r2SCAN+rVV10 gives the reaction N-Hf(C5H5)(NMe2)2* + NH3 + NH3 → N-Hf(C5H5)(NH2)(NMe2)* + HNMe2 + NH3 (co-reactant's ligand exchange; following N-H* + HfCp(NMe2)3 → N-Hf(C5H5)(NMe2)2* + HNMe2; the grafted Hf is bonded to one NH of the surface) on beta-Si3N4 (0001) surface, 6.0 NH2/nm² + 6.0 NH/nm² (1.50 nm² surface cell) (remark: not checked against measurements) a co-adsorption energy of the two molecules in the initial state, with negative values meaning binding of -0.80 eV, an energy of reaction between isolated reactants and isolated products of 0.10 eV, a reaction energy at the most stable site found, from separated reactants to separated products of -0.15 eV, a reaction energy to the adsorbed product state, referenced to the separated reactants, before desorption of -0.38 eV and a combined desorption energy of both gas-phase products of 0.48 eV.
harmonic transition-state theory on rev-vdW-DF2 gives the dissociation of adsorbed AlH(CH3)2I into adsorbed AlH(CH3)I and CH3 on the Al-terminated Al3Ta(110) surface (remark: this method missed its lab check on barriers) a log10(k_f/s⁻¹) at 200 °C of 4.6, a log10(k_f/s⁻¹) at 300 °C of 5.9, a log10(k_f/s⁻¹) at 400 °C of 6.7 and a lg(k_rev/s⁻¹) at 300 °C, site-normalised, unit coverages of 2.2.
DFT-r2SCAN gives cleavage along the (110) plane of BaF2 (Fm-3m) (fluorite-type structure, with a stepped cut in a cell of 4.38 × 12.39 Å) (remark: not checked against measurements) a relaxed W_sep (two-surface total, lowest-energy r2SCAN geometry found) of 0.919 J/m².
DD-r2SCAN predicts that the germanium–vacancy complex (Ge_Al–v_O) in α-Al2O3 (R-3c) (most stable geometry for each charge state) (remark: not checked against measurements) has a lowest principal value of the force dipole tensor at defect charge q = +1, Fermi level at the top of the valence band (positive when it dilates the crystal) of -5.2 eV, an intermediate principal value of the force dipole tensor (elastic dipole, positive for dilation of the crystal) in the +1 charge state, E_F at the valence band top of 2.3 eV and a largest principal elastic dipole component, q = +1, Fermi level referenced to and set at the VBM (positive sign for lattice dilation) of 7.1 eV.
r2SCAN+rVV10//rev-vdW-DF2 gives the elementary step HCHO* + * → CH2* + O* on Rh(211) (remark: the same calculation in rev-vdW-DF2 missed its lab check; the slab's lower magnetic state isn't used) a forward barrier E_a,fwd, referenced to the adsorbed reactant of 0.92 eV and an energy of the activated complex relative to the reactant in the gas phase of -0.74 eV.
DFT (LDA) predicts that wurtzite AlN with Zn on 25% of the cation sites and V on 12.5% of the cation sites (stress-free, one quasi-random Al30Zn12V6N48 cell, uniform polarization reversal through the layered hexagonal structure) (remark: not checked against measurements) has a transition-state energy for polarization switching, relative to the initial polar state of 149.5 meV per formula unit and an energy of the switched state relative to the initial state, with the dopant sites unchanged of -3.6 meV per formula unit.
r2SCAN-D4/SMD//B3LYP-D4 with 12 explicit outer waters predicts that the aqueous half-reaction [Ir(OH)5(H2O)]⁻ + e⁻ ⇌ [Ir(OH)5(H2O)]²⁻ (remark: the method's mean absolute error on like measurements is 0.30 V) has an E° vs SHE of -0.24 V.
r2SCAN ΔSCF on r2SCAN+rVV10 geometries gives a Hf atom (bonded to 4 I, and to O of the surface) of intact adsorbed HfI4 on surface-hydroxylated m-HfO2(-111) (2.3 OH_t and 2.3 OH_br per nm²) (adsorbed at an areal density of 0.76/nm²) (remark: not checked against measurements; at best metastable, as a reacted form is lower; a bond of the surface opens; less sure for a transition metal in a compound) a ΔE_B(Hf 4f7/2) relative to Hf bound to 4 I in HfI4(g) of -1.18 eV, a Hf 4f7/2 initial-state shift vs. Hf bound to 4 I in HfI4(g) of -0.36 eV and an electronic relaxation part of the hafnium 4f7/2 XPS shift, referenced to Hf attached to 4 I in HfI4 vapour of -0.82 eV.
rev-vdW-DF2 gives the surface step NH3* + F* → NH2* + HF* on the (111) face of molybdenum (remark: this method missed its lab check; a lower minimum lies just before the saddle) an activation barrier with respect to the separately adsorbed reactants of 0.93 eV.
rev-vdW-DF2 predicts that atomic H adsorbed on Si-terminated MnP-type RhSi(011) (axes b < a < c) has a sum of net atomic Bader charges over the adsorbate of -0.63 e, a ΔWF on adsorption, 1.58 nm² per adsorbate of 0.08 eV and a highest harmonic wavenumber of the adsorbate of 2032 cm^-1.
rev-vdW-DF2 gives niobium cluster (n = 3) on a monolayer WSe2 support (most stable structure located, not reacted with the substrate) (remark: the same calculation in r2SCAN+rVV10 missed its lab check; the program warned about an electronic state; a cluster changed between flat and heaped in this method) an energy released per atom on forming the adsorbed cluster from free gas-phase atoms (positive if exothermic) of 4.10 eV.
r2SCAN+rVV10 with PBEsol's Born charges and ε∞ gives a superlattice built from repeated rutile TiO2/SiO2 (100) bilayers (3/3 cation-layer stacking, stress-free P2/m structure, axes of ideal rutile, monodomain, clamped-cell response at 0 K) (remark: this method missed its lab check; undoped rutile TiO2 comes out much too soft) an average total (electronic + ionic) dielectric constant of 42.9, a total (electronic + ionic) out-of-plane dielectric constant of 22.9, a static relative permittivity along the a axis of 22.9, a static permittivity in the b direction of 30.3 and a static ε_r along c of 75.5.
r2SCAN+rVV10 predicts that barium-doped tetragonal Hf0.5Zr0.5O2 (space group P42/nmc) with Ba on 6.25% of its cation sites and compensating vacancies on 3.12% of its O sites (lattice-matched to the polar phase's (111) plane under +2% biaxial strain, own minimum-energy orientation, cation disorder from a single Hf15Zr15Ba2O62 SQS) (remark: the tetragonal cell is distorted, and is tetragonal only on average) has an average effective coordination number of O of 3.2 and an average bond length of O of 2.149 angstrom.
LAK on r2SCAN geometries predicts that an O atom (bonded to 1 In and 3 Zn; 2.58 Å from the defect) at interstitial H (charge -1; as H on metal; nearest metals Zn at 1.6 Å, Zn at 1.7 Å, Zn at 2.4 Å, Zn at 2.6 Å and Zn at 3.1 Å) in amorphous In-Zn oxide (In:Zn = 1:5) (remark: such values missed their lab check; a learned potential made the glass; usually not the lowest form at this charge) has a ¹⁷O quadrupole coupling constant (C_Q) of 4.64 MHz.
r2SCAN-D4//ωB97X-D3(BJ) predicts that dissociative ionization of gas-phase RuCl2(NH2) by electron impact to give RuCl(NH2)⁺ + Cl + 2e⁻ (remark: not checked against measurements) has a reaction threshold energy from thermochemistry at 0 K of 11.56 eV.
G0W0@r2SCAN + r2SCAN relaxation energies gives an interstitial zinc atom in Dy2O3 (Ia-3) (remark: a lower state may be missing; the host's gap may be too narrow; not converged with the cell's size; not checked against measurements; 4f levels left out) a trap level E_t − E_v (0/+2) of 4.41 eV and a trap level E_t − E_v (-1/0) of 5.10 eV.
CCSD(T)//PBE0-D3(BJ) gives the gas-phase reaction AlCl2(NEt2) → AlHCl2 + EtN=CHMe (remark: not checked against measurements) a molar enthalpy of reaction, Δ_rH_m, at 298 K of 162.3 kJ mol⁻¹.
r2SCAN+rVV10 predicts that one triplet O2 molecule in amorphous SiOCN with 11% H (modelled as Si40O40N18C10H14) (at one cell's bottleneck, in a ring of 8 Si, 1 C, 2 N and 5 O atoms, centred 2.12 Å from the nearest atom of the undisturbed glass, closest contact O to H 2.27 Å) (remark: not checked against measurements; the glass is a bond-switching model; the search can miss sites where the gas takes an electron or reacts) has a permeation barrier (highest point on the lowest-barrier path through the glass, relative to the free gas) of 0.10 eV, a diffusion barrier (highest point on the lowest-barrier path through the glass, relative to the lowest-energy site) of 0.41 eV and a zero-point contribution to the permeation barrier of 0.04 eV.
DD-PBE0 on r2SCAN geometries gives an interstitial Ca atom in amorphous SiOC with 9% C and no H (q = +2, midgap Fermi level, mean over the most stable site in each supercell) (remark: not checked against measurements; the glass is a bond-switching model) a formation energy with μ_Ca set to the energy of an isolated Ca atom of -4.15 eV.
rev-vdW-DF2 gives the reaction Co(Cp)* → Co(cyclo[CCHCHCHCH])* + H* on Co/Si-terminated CoSi(100) (remark: this method puts whole depositions too far uphill) an energy change of the surface reaction, each species adsorbed on its own of 0.63 eV.
rev-vdW-DF2 gives SiCH3(ads) on CoSi2(111) with Si termination a shortest Si(adsorbate)–Si(surface) bond length of 2.48 angstrom, a shortest Si–Co bond length between adsorbate and surface of 2.52 angstrom, a d(C–H) in the adsorbate of 1.10 angstrom and a d(C–Si) in the adsorbate of 1.89 angstrom.
PBEsol on r2SCAN+rVV10 geometries predicts that Si-substituted rutile TiO2 (1 Si_Ti per 8-f.u. cell) (epitaxial (110) film fully strained on a SnO2 substrate, P1 phase, parent rutile axes a ≤ b) (remark: not checked against measurements; for one orientation of the dopants) has a mean Born dynamical charge of oxygen in the a direction of -2.60 e, a site-averaged b-axis Born effective charge of oxygen of -2.54 e and a mean cc component of the Born effective charge tensor of O of -2.81 e.
ωB97M-V/SMD//B3LYP-D4 with no outer waters predicts that [Ru(C3H4N2)(H2O)5]²⁺(aq) (octahedral, singlet, ligand bound by 1 ring N, protonated at ring N; ligand, in any protonation state: imidazole) has an IAO partial charge of Ru of 0.90 e, an intrinsic atomic orbital charge on the imidazole ligand of 0.26 e, an IAO charge per coordinated H2O (avg.) of 0.17 e and a highest IAO charge on any H atom of 0.435 e.
DFT-PBEsol gives the band of the antisymmetric C-H stretch of CH3 bonded to C (the higher in wavenumber of 2 such; one mode per cell) at the reacting site after the step EtSH → SEt* + H* (EtSH dissociates at a bond to H) on uncovered (111) face of copper (cell area 0.9 nm²) (remark: the product may have lower forms) a mean length of the bonds involved in the stretch of 1.103 angstrom.